Simulation summary

Formula, System, Functional, Remark, Ea from the adsorbed reactant [eV]
"surface reaction SiH₃N(CH₃)₂* → SiH₂N(CH₃)₂* + H* on NiSi (111), Ni/Si-terminated, carrying 1.9 Cp per nm² beforehand", cell cross-section 1.54 nm^2, optB88-vdW//rev-vdW-DF2, the same calculation in rev-vdW-DF2 missed its lab check on clean surfaces' barriers; an adsorbed state may be short-lived; the saddle has no imaginary mode on a rigid slab; the saddle is mainly another motion than the bond's breaking, 0.15